DFT results

formula  space group  experimental value  theory  result
α-Mn-type Sc₅Re₂₄  -  -  r2SCAN  volume-normalised absorption cross-section of a small spherical particle in water over 400–700 nm 7.8 μm²/μm³; volume-normalised absorption cross-section of a small spherical particle in water over 700–1350 nm 3.1 μm²/μm³
Ba₁₂P₆N  No. 148  -  r²SCAN+rVV10  ρλ along the worst axis 110 ×10⁻¹⁶ Ω m²; transport spin polarization 68 %
TiTaMo₂ intermetallic  No. 225  -  r2SCAN  average volume per atom 16.2 Å³ per atom
sodium thallium niobium selenide Na₂TlNbSe₄  No. 42  -  r²SCAN+SOC  valence-band split-off energy 0.21 eV; VB spin splitting 11 meV; spin-splitting parameter α of the valence band 0.21 eV Å; spin-splitting energy ΔE (CB) 0.00 meV
CaLaZn₂Ga₂ intermetallic  No. 164  -  r2SCAN  magnitude of the La quadrupole coupling constant 10.6 MHz; highest La NQR frequency 2.27 MHz; principal EFG component Vzz at the Zn site 8.10 ×10²¹ V/m²; asymmetry parameter of the electric field gradient at Zn 0.00; magnitude of the Zn quadrupole coupling constant 23.9 MHz; highest Zn NQR frequency 7.16 MHz
BaGeO3  P-62m  BaGeO3 (hexagonal): density 4.73 g/cm³  r2SCAN  energy above the ground-state hull 77 meV/atom; cohesive energy of the solid 5.31 eV/atom; density 4.76 g/cm^3
K₂Cu(SeO₃)₂  No. 12  -  r²SCAN+U  K 3p PDOS per atom integrated over occupied states 6.0; occupied K 3p band centre relative to the VBM -11.73 eV; Cu 3d PDOS per atom integrated over occupied states 9.2; occupied Cu 3d band centre relative to the VBM -3.07 eV; Se 4p PDOS per atom integrated over occupied states 2.2; occupied Se 4p band centre relative to the VBM -4.65 eV
C5H10N2O5  C2/c  -  r²SCAN+rVV10  electron effective mass m* 5.00 m_0
hafnium zirconium gold nitride HfZrAuN  No. 63  -  r2SCAN  bare intraband plasma frequency ħω_p 3.26 eV; minimum unscreened ħω_p over polarizations 2.51 eV; lowest-energy plasmon 15.06 eV; LSPR quality factor −ε′/ε″ (λ = 633 nm) 0.01; solar-weighted absorptance of an optically thick sample 45 %; luminous transmittance T_lum for a 10 nm thin film 23 %
copper manganese bromide CuMnBr₅  No. 15  -  r²SCAN+U+rVV10  principal EFG component Vzz at the Cu site -10.2 ×10²¹ V/m²; asymmetry parameter of the electric field gradient at Cu 0.00; magnitude of the Cu quadrupole coupling constant 54.4 MHz; highest Cu NQR frequency 27.2 MHz; principal EFG component Vzz at the Mn site 1.42 ×10²¹ V/m²; asymmetry parameter of the electric field gradient at Mn 0.85
Fe₂Rh₅Al intermetallic  No. 55  -  r2SCAN  total magnetic moment per atom 1.21 μ_B/atom
strontium zinc zirconium nitride SrZnZr₂N₄  No. 63  -  r2SCAN  average volume per atom 13.2 Å³ per atom